DFT results

## Cu2S2Sr [I4/mmm]
DFT-LDA results
remark: doubtful: it includes the strain energy of another functional's geometry
ΔH_f: -1.05 eV/atom

## HfSi6Ta2 [C222]
PET-MAD-S 1.6 (machine-learned potential) results
ΔH_f: -0.46 eV/atom

## MoSi4W [Cmmm]
GGA-PBEsol results
remark: doubtful: it includes the strain energy of another functional's geometry
ΔH_f: -0.52 eV/atom

## AlAs2GaIn3P3 [Pm]
DFT-LDA results
remark: doubtful: it includes the strain energy of another functional's geometry
ΔH_f: -0.27 eV/atom

## GeSe4Sn [P2/m], two-dimensional crystal, 1-layer
SevenNet-l3i5 (machine-learned potential) results
remark: doubtful: it includes the strain energy of another functional's geometry
ΔH_f: -0.23 eV/atom

## orthorhombic CrI2, two-dimensional crystal, 1-layer
PBE+D3(BJ) results
ΔH_f: -0.53 eV/atom

## K5NaSb2 [P3m1]
r²SCAN results
ΔH_f: -0.53 eV/atom

## zinc blende HgTe
GGA-PBE results
remark: doubtful: it includes the strain energy of another functional's geometry
ΔH_f: -0.18 eV/atom
experimental value: formation enthalpy -33.9 kJ/mol (298 K)

## Al6CuPt2 [P-3m1]
GGA-PBEsol results
remark: doubtful: it includes the strain energy of another functional's geometry
ΔH_f: -0.64 eV/atom

## GeSc2Te4 [I-4m2]
GGA-PBEsol results
ΔH_f: -0.81 eV/atom

## GeSb2Se2Te2 [R3m], two-dimensional crystal, 1-layer
r²SCAN+rVV10 results
remark: doubtful: it includes the strain energy of another functional's geometry
ΔH_f: 0.04 eV/atom

## HfO6Sr2Ti [I4/m]
GGA-PBE results
ΔH_f: -3.29 eV/atom